We ran r2SCAN+rVV10 with the gap of HSE06, with independent particles on Hg2CdS3 (space group Cc) and found that its largest principal refractive index in the long-wavelength limit is 2.73 and its Wemple–DiDomenico oscillator energy is 2.9 eV. When Cd4SeS3 (space group Pmn2_1) is calculated with r2SCAN+rVV10 with the gap of HSE06, with independent particles, the largest principal refractive index in the long-wavelength limit is 2.34 and the Wemple–DiDomenico oscillator energy is 5.5 eV. When Sr3CaTi4O12 (space group Im-3m) is calculated with r2SCAN with the gap of HSE06, with independent particles, the largest principal refractive index in the long-wavelength limit is 2.22 and the Wemple–DiDomenico oscillator energy is 7.2 eV. We ran r2SCAN+rVV10 with the gap of HSE06, with independent particles on NaSi2N3 (space group Cmc2_1) and found that its largest principal refractive index in the long-wavelength limit is 1.96 and its Wemple–DiDomenico oscillator energy is 10.3 eV. We ran r2SCAN+rVV10 with the gap of HSE06, with independent particles on In2SiS3 (space group P-1) and found that its largest principal refractive index in the long-wavelength limit is 2.99 and its Wemple–DiDomenico oscillator energy is 3.9 eV. When KScGe2O6 (space group C2/c) is calculated with r2SCAN with the gap of HSE06, with independent particles, the largest principal refractive index in the long-wavelength limit is 1.78 and the Wemple–DiDomenico oscillator energy is 10.8 eV. When RbCa2Nb3O10 (space group P4/mmm) is calculated with r2SCAN with the gap of HSE06, with independent particles, the largest principal refractive index in the long-wavelength limit is 2.04 and the Wemple–DiDomenico oscillator energy is 8.8 eV. When Y3SbO7 (space group Cmcm) (gap: G0W0) is calculated with r2SCAN with the gap of G0W0@r2SCAN, with independent particles, the largest principal refractive index in the long-wavelength limit is 1.88 and the Wemple–DiDomenico oscillator energy is 11.5 eV. We ran r2SCAN with the gap of HSE06, with independent particles on B3 AlAs and found that its largest principal refractive index in the long-wavelength limit is 2.84 and its Wemple–DiDomenico oscillator energy is 5.1 eV. We ran r2SCAN with the gap of HSE06, with independent particles on GaTe (space group R3m) and found that its largest principal refractive index in the long-wavelength limit is 3.08 and its Wemple–DiDomenico oscillator energy is 4.5 eV. When BaLu2Te4 (space group Pnma) is calculated with r2SCAN with the gap of HSE06, with independent particles, the largest principal refractive index in the long-wavelength limit is 2.76 and the Wemple–DiDomenico oscillator energy is 4.5 eV. When ScInTe3 (space group Cmc2_1) is calculated with r2SCAN with the gap of HSE06, with independent particles, the largest principal refractive index in the long-wavelength limit is 3.16 and the Wemple–DiDomenico oscillator energy is 3.4 eV. We ran r2SCAN with the gap of HSE06, with independent particles on ecandrewsite (ZnTiO3) and found that its largest principal refractive index in the long-wavelength limit is 2.24 and its Wemple–DiDomenico oscillator energy is 8.1 eV. When tetragonal double perovskite Sr2GaSbO6 is calculated with r2SCAN with the gap of HSE06, with independent particles, the largest principal refractive index in the long-wavelength limit is 1.93 and the Wemple–DiDomenico oscillator energy is 9.7 eV. When RbAlTi3O8 (space group Cm) is calculated with r2SCAN with the gap of HSE06, with independent particles, the largest principal refractive index in the long-wavelength limit is 2.20 and the Wemple–DiDomenico oscillator energy is 7.7 eV. We ran r2SCAN with the gap of HSE06, with independent particles on LiCa2Nb3O10 (space group P21/c) and found that its largest principal refractive index in the long-wavelength limit is 2.07 and its Wemple–DiDomenico oscillator energy is 8.7 eV. We ran r2SCAN+rVV10 with the gap of HSE06, with independent particles on KInTe2 (space group I4/mcm) and found that its largest principal refractive index in the long-wavelength limit is 2.83 and its Wemple–DiDomenico oscillator energy is 4.4 eV. We ran r2SCAN with the gap of HSE06, with independent particles on KBa4Bi3O (space group I4/mcm) and found that its largest principal refractive index in the long-wavelength limit is 2.85 and its Wemple–DiDomenico oscillator energy is 3.4 eV. We ran r2SCAN+rVV10 with the gap of HSE06, with independent particles on Ba2ThS6 (space group P4_2/nmc) and found that its largest principal refractive index in the long-wavelength limit is 2.35 and its Wemple–DiDomenico oscillator energy is 6.5 eV. When MgCdGe2As4 (space group I-4) is calculated with r2SCAN+rVV10 with the gap of HSE06, with independent particles, the largest principal refractive index in the long-wavelength limit is 3.36 and the Wemple–DiDomenico oscillator energy is 3.2 eV. When Os2Sn3 (space group Pbcn) is calculated with r2SCAN with the gap of HSE06, with independent particles, the largest principal refractive index in the long-wavelength limit is 4.63 and the Wemple–DiDomenico oscillator energy is 2.6 eV. We ran r2SCAN with the gap of HSE06, with independent particles on MgAl2O4 spinel (space group Fd-3m) and found that its largest principal refractive index in the long-wavelength limit is 1.67 and its Wemple–DiDomenico oscillator energy is 14.0 eV. We ran r2SCAN with the gap of HSE06, with independent particles on SnO2 (space group P3_121) and found that its largest principal refractive index in the long-wavelength limit is 1.83 and its Wemple–DiDomenico oscillator energy is 7.8 eV. When Ag2Ga2TeSe3 (space group C2) is calculated with r2SCAN with the gap of HSE06, with independent particles, the largest principal refractive index in the long-wavelength limit is 2.78 and the Wemple–DiDomenico oscillator energy is 4.1 eV.